Simulation summary

the aqueous cleavage of the Si-N bond of Si(NH2)3-NHSiH3 (a cluster model of silicon nitride) by water, 3 further explicit waters, in pure water, associative path / PBE0-D3(BJ)/SMD//B3LYP-D4 (remark: this method missed its lab check; in ωB97M-V/SMD it lies below a neighboring minimum, so is no barrier from that side) / ΔG‡ for H transfer via TS3 measured from the separated reactants at 25 °C 24.6 kJ mol⁻¹
amorphous In-Ga-Zn oxide (In:Ga:Zn = 5:1:3), O atom (bonded to 1 In, 1 Ga and 1 Zn; 3.22 Å from the defect) at an O vacancy (charge +2; the missing O was bonded to 2 In, 1 Ga and 1 Zn; nearest metals In at 2.3 Å, In at 2.3 Å, Zn at 2.5 Å, Ga at 2.9 Å and In at 3.3 Å) / r2SCAN (remark: such values missed their lab check; a learned potential made the glass; the structure isn't a minimum in HSE06; includes a lasting rearrangement of the glass) / ¹⁷O quadrupole coupling C_Q (eQV_zz/h) 5.58 MHz / asymmetry η_Q of the quadrupole coupling tensor 0.73
amorphous oxide with a metal composition of In:Ga:Zn = 3:2:1, Ga atom (bonded to 4 O; 3.75 Å from the defect) at an O vacancy holding two H (charge +2; as one H on metal and a hydroxyl; the missing O was bonded to 2 In and 1 Zn; nearest metals In at 1.9 Å, Zn at 2.3 Å, In at 2.6 Å, Ga at 2.9 Å and Ga at 3.3 Å) / r2SCAN (remark: not checked against measurements; a learned potential made the glass; without the cell's charged background, about 0.2 eV higher per unit of positive charge; with the core hole its sign may differ) / initial-state Ga 1s core-level binding energy shift relative to the Ga average in the defect-free film 0.01 eV / Ga 1s binding energy shift in the initial-state approximation, relative to the same atom without the defect 0.03 eV
amorphous phase of As2Se3, reaction As-Se + H2O → As-OH + H-Se of one molecule with one As-Se bond, typical-bond average, N = 3 / r2SCAN+rVV10 (remark: barely checked against measurements; a learned potential made the glass; probably about 0.2 eV too low, to judge by coupled cluster on molecules; at some sites the attacked bond doesn't fully break) / TS energy (relative to the isolated molecule and bare glass) 1.24 eV / barrier to reaction from the molecule's energetically most favourable state beside the bond 1.50 eV
2-atom rhodium nucleus on the clean TiC(100) surface, lowest in energy among the flat-lying isomers / r2SCAN+rVV10 / closest Rh···Rh contact within the cluster 2.83 Å / closest contact with a surface C atom 1.94 Å / Q_Bader of the cluster -0.26 e / net Hirshfeld spin moment of the cluster 0.0 μ_B / E_adh, frozen free-cluster reference (positive = bound) 7.43 eV
amorphous CaMgSi2O6 / r2SCAN+rVV10 (remark: a learned potential made the glass) / density (ρ) 2.88 g/cc
B-niobium pentoxide [No. 15], H interstitial / r2SCAN / Bader charge on H for defect charge state q = +1 0.63 e
gas-phase dissociative electron attachment e⁻ + NiMe2 → NiMe + CH3⁻ / PBE0-D3(BJ)//ωB97X-D3(BJ) (remark: not checked against measurements; a ground state's spin is unsure) / 0 K thermochemical threshold energy 1.93 eV
pristine Mo(110), reaction AlMe2(OiPr) → C5H12AlO* + H* (by C-H scission; AlMe2(OiPr) = isopropoxodimethylaluminium), A = 1.12 nm² per cell / optB88-vdW//r2SCAN+rVV10 (remark: not checked against measurements; other bonds change too) / reaction energy from the separated reactants to the adsorbed products -3.31 eV
IGZO [No. 10], Os substitutional on Ga, Ga and Zn ordered in rows, charge +3, spin 1, about Cs symmetry, nucleus: Zn with 4 O at 1.91 to 2.10 Å, 3.32 Å from the atom with the most spin, mean of 2 alike / r2SCAN on HSE06 geometries (remark: the isotropic part lacks core polarization) / ⁶⁷Zn Fermi contact parameter a 3.43 MHz / axial hyperfine parameter b(⁶⁷Zn) (where A∥ = a + 2b) 0.32 MHz
La-doped antipolar orthorhombic Pbca HfO2 with 6.25% La on the cation sites and 1.56% charge-compensating O vacancies on the O sites, stress-free, Hf30La2O63 SQS supercell, one configuration / PBEsol (remark: not checked against measurements) / total energy relative to the ferroelectric orthorhombic phase (Pca21) -8.7 meV per formula unit
amorphous In-Ga-Zn oxide (In:Ga:Zn = 1:3:6), O vacancy holding one H (charge 0; as H on metal; the missing O was bonded to 1 Ga and 3 Zn; nearest metals Zn at 1.6 Å, Zn at 1.7 Å, Zn at 1.8 Å, Zn at 3.5 Å and Zn at 3.5 Å) / LAK on r2SCAN geometries (remark: not checked against measurements; a learned potential made the glass; this form is never the stable one in HSE06) / square root of the second central moment of the full EPR spectrum due to In, Ga and H hyperfine interactions 4.5 mT / standard deviation σ of the entire In, Ga and H hyperfine pattern in ESR after removing the nucleus with the largest contribution 2.4 mT / spin participation ratio (as a fraction of a cell of about 150 atoms) 0.046
bare alpha-Al2O3 (0001), surface Al atom (bonded to 3 O, and to F of the adsorbate; 0.4 Å above the adsorbate-free surface's top heavy atom; one of 2 alike) beside reacted NF3 (split into NO (with O from the slab, with no bond to the surface) and 3 × F (on Al)), adsorbate coverage of 0.73 per nm² / r2SCAN+rVV10 (remark: other products may be lower) / min. Al-O bond distance 1.74 Å / longest Al–O bond length 1.79 Å / substrate–adsorbate bond distance d(Al–F) 1.70 Å
diamond cubic Si [Fd-3m], Pd on Si's site, net spin 0 μB at charge +2 and 1 μB at charge +1 / r2SCAN + one-dimensional multiphonon theory with HSE06 coupling (remark: one charge would lose its carrier to a band; from an extrapolated curve; such values missed their lab check badly, and real capture can be far faster) / direct non-radiative multiphonon capture cross-section for holes at 300 K, defect initially in charge state +1 1.6e-17 cm²
β-phase Ga2O3 (C2/m) doped on Ga sites to Ti/(Ti + Ga) = 2.5 at.% (9.5×10²⁰ Ti atoms/cm³), neutral dopant in a periodic supercell, site coordinated by 6 O, undoped r2SCAN lattice parameters, without SOC / TASK on r2SCAN geometries (remark: not checked against measurements) / mean energy of the lowest minority-spin Ti d level in the conduction band (above the valence band edge) 6.04 eV / bottom of the lowest minority-spin Ti d level in the conduction band (above the valence band edge) 5.79 eV / top of the lowest minority-spin Ti d level in the conduction band (above the valence band edge) 6.14 eV / filling of the lowest minority-spin Ti d level in the conduction band 0.0 % / share on Ti of the lowest minority-spin Ti d level in the conduction band 77 %
solid LaF3 [P-3c1], etch reaction LaF3(s) + HCOOH(g) → LaF2(HCOO)(g) + HF(g) / rev-vdW-DF2//r2SCAN+rVV10 (remark: only r2SCAN+rVV10 has a lab check's verdict) / overall reaction energy per atom removed 3.80 eV